Q: What does MACE-MPA-0 (machine-learned potential) give for GaAl5Sr (space group #99) (remark: doubtful: the cell and its end members may not have kept one structure)?
A: The excess enthalpy over a mechanical mixture of P4/mmm SrGa6 and P4/mmm SrAl6 is -27.59 meV/atom.